HSE06 predicts that monoclinic CaAuInGa [#12] (under 4.5 GPa pressure) has a computed band-gap energy of 0.00 eV.

r²SCAN gives rhombohedral YCoF₆ [#148] (remark: doubtful: the run may have ended in a false, metastable or unconverged electronic or spin state) a computed band-gap energy of 0.00 eV.

HSE06 predicts that cubic Sr₃BiO [#221] has a computed band-gap energy of 0.00 eV.

HSE06 gives stannite Cu₂MnSnSe₄ ((001) in-plane biaxial strain of -1%) (remark: doubtful) a computed band-gap energy of 0.76 eV. Experimentally, unstrained Cu2MnSnSe4 (kesterite, I-4) has a band gap of 0.88 eV (direct).

LDA predicts that Hf2Au3Li [P4mm] has a computed band-gap energy of 0.00 eV.

PBEsol+DMFT predicts that trigonal Ta₄VC₂N₃ [#156] has a computed band-gap energy of 0.00 eV.

r2SCAN+rVV10 predicts that hexagonal Ni₂Ge [#194] ((11-20) in-plane biaxial strain of -1%) has a computed band-gap energy of 0.00 eV.

HSE12s gives InGa3As4 [P-4m2] a computed band-gap energy of 1.07 eV. Measurements on In0.25Ga0.75As (alloy, F-43m) find a band gap of 1.18 eV (film, strained on GaAs, optical measurement).

B1WC gives trigonal TlAl₃P₄ [#156] a computed band-gap energy of 1.66 eV.

HSE06 predicts that rhombohedral Mg₂YN [#166] has a computed band-gap energy of 0.00 eV.

HISS gives cubic Sc₄C₃ [#220] a computed band-gap energy of 1.39 eV.

DD-r2SCANH gives ZnAt2 [P-3m1] a computed band-gap energy of 2.60 eV.

HISS+SOC gives triclinic SiGe₂P₃ [#2] a computed band-gap energy of 0.83 eV.

SCAN+rVV10 gives BaMg3Te4 [Pm-3m] a computed band-gap energy of 0.26 eV.

GFN1-xTB (tight binding) gives trigonal B₄P₃Sb [#156] (ε_[1-100] = -0.5%, uniaxial) a computed band-gap energy of 1.21 eV.

HISS gives tetragonal MnFeZn₄ [#123] (ε_[100] = +0.8%, uniaxial) a computed band-gap energy of 0.00 eV.

HISS+SOC gives monoclinic Cd₂Hg₃STe₄ [#8] a computed band-gap energy of 0.50 eV.

PBEsol gives AgPt2Ga [I4/mmm] (on the lattice of MgPt2Ga) a computed band-gap energy of 0.00 eV.

HSE06 gives monoclinic Be₂Sn₂P₃As [#5] a computed band-gap energy of 1.48 eV.

HISS gives MnRh2Al3 [P4/mmm] (-0.75% biaxial strain in the (001) plane) a computed band-gap energy of 0.00 eV.

HISS predicts that monoclinic ZnGa₂SiAs₃P [#8] has a computed band-gap energy of 2.19 eV.

PBEsol gives tetragonal Nb₈Hf [#139] a computed band-gap energy of 0.00 eV.

HSEsol predicts that trigonal NiRu₂ [#164] has a computed band-gap energy of 0.00 eV.

TM gives fct CoPt (ε_[001] = +1%, uniaxial) a computed band-gap energy of 0.00 eV. In experiments on unstrained CoPt (phase not stated), the band gap is 0 eV (metallic, no gap).